First-principles data

Crystal, System, Functional, Remark, Intrinsic barrier from the adsorbed state [eV], ΔETS (relative to the separated reactants) [eV]
clean (-111) facet of m-HfO2, "ligand transfer O* + BF3 → O-BF2* + F*, which hands F to a top Hf atom (originally bonded to 6 O), cell area 1.31 nm²", rev-vdW-DF2//r²SCAN+rVV10, not checked against measurements; a higher saddle may lie on the way; the saddle covers only a later part of the step, 0.38, -1.76